HSEsol gives LiAcSiS4 (space group Ama2) a computed band gap of 3.74 eV.
HSE06 predicts that K2LiYSb2 (space group P-4m2) has a computed band gap of 1.94 eV.